According to r2SCAN+SOC, RhAlCu4 (space group P4/mmm, no. 123) has an E_form of -0.08 eV per atom.
At the r²SCAN level, Ba2ScZrO6 (space group Fm-3m, no. 225) shows an E_form of -3.32 eV per atom.
According to MACE-MPA-0+D3(BJ) (machine-learned potential), Lu4S3O4 (space group Amm2) has an E_form of -3.12 eV per atom.
According to GGA-PBEsol, fluorite-type MgH2 has an E_form of -0.12 eV per atom. When MgH2 (P42/mnm) is measured, the formation enthalpy is -74 kJ/mol, or -0.256 eV/atom (298 K).
According to r²SCAN, NbCr2C2N (space group Amm2, no. 38) has an E_form of -0.26 eV per atom.
At the r²SCAN level, ordered Cd0.2Zn0.8Te (space group I-4m2, no. 119) shows an E_form of -0.56 eV per atom.
According to SevenNet-l3i5 (machine-learned potential), CaZrPt2 (space group P4/mmm, no. 123) has an E_form of -1.00 eV per atom.
At the r2SCAN+D3(BJ) level, ordered In0.25Ga0.75SbSe (space group Cm, no. 8) shows an E_form of -0.42 eV per atom.
According to PET-MAD-S 1.6 (machine-learned potential), TiMoCAs (space group P63mc) has an E_form of -0.65 eV per atom.
According to r²SCAN, ScNb2B6 (space group P6/mmm, no. 191) has an E_form of -0.90 eV per atom.
According to r2SCAN+D3(BJ)-ATM, Cs2RbTlCl4 (space group I4/mmm, no. 139) has an E_form of -2.00 eV per atom.
At the WC level, TaNbBi2 (space group Pmm2) (remark: doubtful: it includes the strain energy of another functional's geometry) shows an E_form of 0.36 eV per atom.
At the PET-OMat-S (machine-learned potential) level, ZrTi5W2Zn4 (space group I4/mmm) shows an E_form of -0.17 eV per atom.
According to HSE, WCoIr (space group Imm2) (remark: doubtful: it relaxed to a cell whose proportions differ from the given one's by over 8%) has an E_form of -0.13 eV per atom.
At the HSE level, Nb5Pb (space group Cmmm, no. 65) shows an E_form of -0.01 eV per atom.
At the PET-OMAD-S (machine-learned potential) level, ordered Be2Si0.5Ge0.5 (space group R-3m, no. 166) shows an E_form of 0.22 eV per atom.
According to PET-OMat-S (machine-learned potential), ScTiCo4 (space group F-43m) has an E_form of -0.31 eV per atom.
At the vdW-DF level, wolframite-type ScTaO4 (space group P2/c) (remark: doubtful: it includes the strain energy of another functional's geometry) shows an E_form of -3.45 eV per atom.
According to HSE, Cd2Al (space group Cmmm) has an E_form of 0.12 eV per atom.
According to HSE, Hf3W3Ge2Si (space group P-62m, no. 189) has an E_form of -0.46 eV per atom.
According to HSE, tetragonal CsAgCl2 has an E_form of -1.36 eV per atom.
At the rVV10 level, C2SbO3 (space group C2/m, no. 12) (remark: doubtful: it relaxed to a cell whose proportions differ from the given one's by over 8%) shows an E_form of -0.96 eV per atom.
At the r²SCAN level, CaSiN2 (space group I-42d, no. 122) shows an E_form of -1.47 eV per atom.
According to vdW-DF3-opt1, CdCN2 (space group R-3m) has an E_form of 0.00 eV per atom.